First-principles data

CsAu2PS4 [I222]; r2SCAN+rVV10; shortest P–S bond length 2.07 Å; shortest Au–S bond length 2.32 Å; shortest Cs–S bond length 3.58 Å
Ti8PdSi2Bi4 [I-42m]; r2SCAN meta-GGA; abs(C_Q) for Bi 155 MHz; frequency of the uppermost Bi NQR line 24.1 MHz
ScTaRu [I4/mmm]; r2SCAN meta-GGA; per-atom electron population of the occupied Sc(3d) states 1.8; centroid of the occupied Sc 3d PDOS (E_F = 0) -1.75 eV; per-atom electron population of the occupied Ta(5d) states 3.9; centroid of the occupied Ta 5d PDOS (E_F = 0) -2.81 eV; per-atom electron population of the occupied Ru(4d) states 7.4; centroid of the occupied Ru 4d PDOS (E_F = 0) -2.90 eV
WCoRu [#46]; r2SCAN meta-GGA; Fermi-level DOS including spin-orbit effects 0.83 per eV per atom; E_coh (SOC) 6.01 eV/atom
Ba2RuO5(OH) [Cm]; r2SCAN meta-GGA; formation energy -1.88 eV/atom
Zr6MnBi2 [#189]; r2SCAN+SOC; MAE density 0.19 MJ/m³; anisotropy energy E_ani 0.25 meV per magnetic atom
AgSeF5 [Pnma]; r2SCAN+rVV10; mean Bader charge on silver atoms 0.85 e; mean Bader charge on selenium atoms 2.43 e; mean Bader charge on fluorine atoms -0.66 e
Zr5CuSb3 [#193]; r2SCAN meta-GGA; ⟨ε_2^inter⟩ (800–2500 nm) 35